First-principles data

DFT (PBEsol) gives Ni2GeSi (No. 26) (ε_biax = +3% in the (001) plane, all other strains zero) a mean distance to the nearest neighbour of 2.319 Å, a shortest distance from Ni to its first shell of neighbours of 2.293 Å and a longest distance from Ni to its first shell of neighbours of 2.846 Å.
DFT (PBEsol) gives dhcp gold (remark: without LO-TO splitting) a highest zone-center phonon frequency of 148 cm⁻¹.
r²SCAN+rVV10 predicts that W3MoGeSi7 (Cm) (+1.2% biaxial strain in the (001) plane) has a density of states within about 0.4 eV of the Fermi level of 0.116 states/eV per atom.
HSE06@PBE predicts that Ga3In2P3As2 (No. 8) (biaxially strained by -0.75% in the (100) plane) has a calculated smallest direct gap of 1.207 eV.